DFT results

We ran DFT (PBEsol) on Zn substituting for Pt (next to 4 Cu and 8 Pt) in Pt6CuSb (P4/mmm) (1 in 24) and found that its N(E) within ~0.4 eV of EF is 0.684 states/eV per atom.
When a (100) slab of Ba-Pd-Ag compound BaPd2Ag4 (I4/mmm) (7.0 Å film) is calculated with SG4, the vacuum work function is 3.64 eV.
We ran WC on the lithium copper oxide Li5CuO4 (C2/m) (remark: doubtful) and found that its hole effective mass (harmonic mean over directions) is 3.228 m₀.
We ran BEEF-vdW on tellurium-site antimony (next to 3 Re) in Re3TaS4Te4 (R3m) (1 in 16) and found that its N(E) within ~0.4 eV of EF is 0.430 states/eV per atom.
We ran HSE06 hybrid DFT on germanium-site boron (site 2 of 4) in tin germanide SnGe5 (C222_1) (1 in 20) and found that its N(E) within ~0.4 eV of EF is 0.148 states/eV per atom.
When the neutral aluminum vacancy (site 3 of 4) in indium aluminum antimonide InAl2Sb3 (Pm) (24-atom cell) is calculated with r2SCAN meta-GGA, the computed maximum gap around the Fermi energy is 0.820 eV and the computed energy of the lowest unoccupied state relative to the highest occupied state is 0.000 eV.
We ran PET-MAD-S 1.6 (machine-learned potential) on Ge substituting for Al (site 1 of 3) in TiAl5 (C2/m) (1 in 30) and found that its ΔE_sub is 0.19 eV.
We ran r²SCAN+D3(BJ)-ATM on the (100) surface of LiRuO3 (Pnma) (10.3 Å film) and found that its vacuum work function is 5.21 eV.
We ran r2SCAN meta-GGA on the (001) surface of MnSi2 (I4/mmm) (3.7 Å film) and found that its total magnetic moment per atom is 1.14 Bohr magnetons per atom.
We ran vdW-DF-cx on Y2CrMoCSi2 (Cm) and found that its N(E) within ~0.4 eV of EF is 0.422 states/eV per atom.
When the hafnium tungsten ruthenium carbide HfWRuC (P-6m2) is calculated with r²SCAN+rVV10, the N(E) within ~0.4 eV of EF is 0.494 states/eV per atom.
When platinum-site scandium (10-fold site) in platinum germanide Pt3Ge2 (Cmcm) (1 in 18) is calculated with DFT (PBEsol), the N(E) within ~0.4 eV of EF is 0.362 states/eV per atom.
We ran SevenNet-l3i5 (machine-learned potential) on CaCs2ClI3 (Immm) and found that its bulk modulus B0 is 11 GPa.
When Ni substituting for Co (11-fold site) in CaCo6As4 (P-6m2) (1 in 18) is calculated with SOGGA, the ΔE_sub is -0.03 eV.
When the (11-20) surface of ScPd2Ga (P63/mmc) (10.6 Å film) is calculated with r2SCAN meta-GGA, the N(E) within ~0.2 eV of EF is 0.560 states/eV per atom.
When a (010) slab of titanium vanadium sulfide TiVS3 (P2_1/m) (9.7 Å film) is calculated with BEEF-vdW, the computed Eg is 0.00 eV.